First-principles data

We ran DFT (r2SCAN) on Hf4InSn (P4/mcc) and found that its lattice constant a is 6.929 Å and its lattice constant c is 5.544 Å.